{"formula": "Ti3Ni4(10-11) surface", "sg": "R-3", "case": "Ni termination above Ti2Ni and, on the other side, Ni termination above Ti", "xc": "r2SCAN", "mean surface energy [J/m²]": 2.34, "mean tensile surface stress averaged over directions [N/m]": 2.0}
{"formula": "Ba2Mg12Sn7(11-20) surface", "sg": "P-3", "case": "Mg termination above Sn and, on the other side, Sn termination above Mg", "xc": "r2SCAN", "mean surface energy [J/m²]": 0.76, "mean tensile surface stress averaged over directions [N/m]": 0.7}
{"formula": "Co4SnS8(111) surface", "sg": "F-43m", "case": "Co termination above 3 S and, on the other side, Sn termination above 3 S", "xc": "r2SCAN", "mean surface energy [J/m²]": 0.70, "mean tensile surface stress averaged over directions [N/m]": -1.1}
{"formula": "L12 FePd3(100) surface", "case": "FePd termination above 2 Pd and, on the other side, 2 Pd termination above FePd", "xc": "r2SCAN", "mean surface energy [J/m²]": 1.85, "mean tensile surface stress averaged over directions [N/m]": 1.9}
{"formula": "Zr5Pb3Sb(10-10) surface", "sg": "P63/mcm", "case": "Zr termination above Zr and Pb and, on the other side, ZrPbSb termination above Zr", "xc": "r2SCAN", "mean surface energy [J/m²]": 1.26, "mean tensile surface stress averaged over directions [N/m]": 1.7}
{"formula": "TiFeSb", "sg": "F-43m", "case": "(100) surface, ending in Fe over TiSb and, on the other side, ending in TiSb over Fe", "xc": "r2SCAN", "mean surface energy [J/m²]": 1.60, "mean tensile surface stress averaged over directions [N/m]": 1.5}
{"formula": "SrCaCuSi3(010) surface", "sg": "Fmmm", "case": "CuSi3 termination above SrCa and, on the other side, SrCa termination above CuSi3", "xc": "r2SCAN", "mean surface energy [J/m²]": 1.30, "mean tensile surface stress averaged over directions [N/m]": 0.4}
{"formula": "La5Si3", "sg": "I4/mcm", "case": "(101) surface, ending in La over La and Si and, on the other side, ending in La over Si and La", "xc": "r2SCAN", "mean surface energy [J/m²]": 0.92, "mean tensile surface stress averaged over directions [N/m]": 0.6}
{"formula": "Ca3Mo2O7(100) surface", "sg": "Cc", "case": "O termination above Ca", "xc": "r²SCAN+U", "mean surface energy [J/m²]": 0.91, "mean tensile surface stress averaged over directions [N/m]": 0.6}
{"formula": "Ir5Sn7", "sg": "I4mm", "case": "(110) surface, ending in IrSn3 over 2 Ir and, on the other side, ending in 2 Ir over Sn", "xc": "r2SCAN", "mean surface energy [J/m²]": 1.48, "mean tensile surface stress averaged over directions [N/m]": 0.2}
{"formula": "CaSc4Rh5(100) surface", "sg": "P4/mmm", "case": "CaSc4 termination above 5 Rh and, on the other side, 5 Rh termination above CaSc4", "xc": "r2SCAN", "mean surface energy [J/m²]": 2.16, "mean tensile surface stress averaged over directions [N/m]": 0.3}
{"formula": "hexagonal Mn5Si3(10-11) surface", "case": "2 Mn termination above MnSi and, on the other side, MnSi termination above MnSi and MnSi", "xc": "r2SCAN", "mean surface energy [J/m²]": 1.90, "mean tensile surface stress averaged over directions [N/m]": 1.5}
{"formula": "BaCa3Zn2(001) surface", "sg": "P4mm", "case": "Ba termination above Zn and, on the other side, Ca termination above Zn, Ca and Ca", "xc": "r2SCAN", "mean surface energy [J/m²]": 0.37, "mean tensile surface stress averaged over directions [N/m]": 0.1}
{"formula": "YRu4B4", "sg": "I41/acd", "case": "(101) surface, ending in Ru over B and, on the other side, ending in Ru over B and YB", "xc": "r2SCAN", "mean surface energy [J/m²]": 2.47, "mean tensile surface stress averaged over directions [N/m]": 1.2}
{"formula": "α-quartz-type GaAsO4", "sg": "P3121", "case": "(10-11) surface, ending in half a plane of Ga over GaO", "xc": "r2SCAN", "mean surface energy [J/m²]": 0.93, "filled surface states above valence top [eV]": 1.32, "mean tensile surface stress averaged over directions [N/m]": 0.1}
{"formula": "TbCoC2(111) surface", "sg": "Amm2", "case": "C termination above C and Tb and, on the other side, Co termination above Tb", "xc": "r2SCAN", "mean surface energy [J/m²]": 1.66, "mean tensile surface stress averaged over directions [N/m]": 0.1}
{"formula": "TlFe2S2(041) surface", "sg": "Cmcm", "case": "a half-occupied layer of Tl termination above S", "xc": "r2SCAN", "mean surface energy [J/m²]": 0.52, "mean tensile surface stress averaged over directions [N/m]": 0.4}
{"formula": "LuCr4Al8(101) surface", "sg": "I4/mmm", "case": "a half-occupied layer of Al termination above Al and Cr2Al2 and, on the other side, a half-occupied layer of Al termination above LuCr2Al2", "xc": "r2SCAN", "mean surface energy [J/m²]": 1.66, "mean tensile surface stress averaged over directions [N/m]": 0.1}
{"formula": "ScCo2Si2(101) surface", "sg": "I4/mmm", "case": "Co termination above Si and, on the other side, Sc termination above Co", "xc": "r2SCAN", "mean surface energy [J/m²]": 2.51, "mean tensile surface stress averaged over directions [N/m]": 0.7}
{"formula": "TiPdAl(0001) surface", "sg": "P63/mmc", "case": "a half-occupied layer of Ti termination above PdAl", "xc": "r2SCAN", "mean surface energy [J/m²]": 1.58, "mean tensile surface stress averaged over directions [N/m]": 1.0}
{"formula": "VMo2S4", "sg": "C2/m", "case": "(001) surface, ending in half a plane of S over V and, on the other side, ending in half a plane of S over Mo", "xc": "r2SCAN", "mean surface energy [J/m²]": 1.28, "mean tensile surface stress averaged over directions [N/m]": 0.8}
{"formula": "NdPd2Si2(101) surface", "sg": "I4/mmm", "case": "Pd termination above Si and, on the other side, Nd termination above Pd", "xc": "r2SCAN", "mean surface energy [J/m²]": 1.60, "mean tensile surface stress averaged over directions [N/m]": 1.0}
{"formula": "cubic Laves phase LaRh2(111) surface", "case": "Rh termination above La and, on the other side, La termination above 3 Rh", "xc": "r2SCAN", "mean surface energy [J/m²]": 1.61, "mean tensile surface stress averaged over directions [N/m]": 3.2}
{"formula": "LaNiIn(0001) surface", "sg": "P-62m", "case": "Ni2In3 termination above La3Ni and, on the other side, La3Ni termination above Ni2In3", "xc": "r2SCAN", "mean surface energy [J/m²]": 1.22, "mean tensile surface stress averaged over directions [N/m]": 0.9}
{"formula": "La3Se4", "sg": "I-43d", "case": "(110) surface, ending in La over Se and, on the other side, ending in Se over La", "xc": "r²SCAN+rVV10", "mean surface energy [J/m²]": 0.91, "mean tensile surface stress averaged over directions [N/m]": 0.2}
{"formula": "BaPdIn2Sn(101) surface", "sg": "I4mm", "case": "In termination above Pd and, on the other side, Ba termination above In", "xc": "r2SCAN", "mean surface energy [J/m²]": 0.74, "mean tensile surface stress averaged over directions [N/m]": 0.6}
{"formula": "Ti2Ru3As2", "sg": "R3m", "case": "(01-12) surface, ending in Ru over 2 Ti and, on the other side, ending in As over As and 2 Ru", "xc": "r2SCAN", "mean surface energy [J/m²]": 2.04, "mean tensile surface stress averaged over directions [N/m]": 0.7}
{"formula": "Sr2CaSnTe4(10-1) surface", "sg": "P2/m", "case": "SrSnTe2 termination above SrCaTe2 and, on the other side, SrCaTe2 termination above SrSnTe2", "xc": "r²SCAN+rVV10", "mean surface energy [J/m²]": 0.41, "filled surface states above valence top [eV]": 0.27, "mean tensile surface stress averaged over directions [N/m]": 0.5}
{"formula": "Fe7Co", "sg": "R-3m", "case": "(0001) surface, ending in Fe over Co and, on the other side, ending in Fe over Fe, Fe and Fe", "xc": "r2SCAN", "mean surface energy [J/m²]": 2.73, "mean tensile surface stress averaged over directions [N/m]": 1.6}
{"formula": "PdPt3Cu2", "sg": "P-3m1", "case": "(0001) surface, ending in Pt over Cu, Pt and Cu and, on the other side, ending in Pd over Pt", "xc": "r2SCAN", "mean surface energy [J/m²]": 1.42, "mean tensile surface stress averaged over directions [N/m]": 3.1}
{"formula": "Mn", "sg": "I-43m", "case": "(211) surface, ending in 5 Mn (out of 6 Mn) over 2 Mn and, on the other side, ending in Mn (out of 6 Mn) over Mn", "xc": "r2SCAN", "mean surface energy [J/m²]": 1.62, "mean tensile surface stress averaged over directions [N/m]": 1.6}
{"formula": "21R-SiC(01-12) surface", "case": "Si termination above C, Si, C and Si and, on the other side, C termination above Si and C", "xc": "r2SCAN", "mean surface energy [J/m²]": 3.56, "mean tensile surface stress averaged over directions [N/m]": -0.6, "experiment": "SiC (phase not stated): mean surface energy 2.8 J/m² (ceramic)"}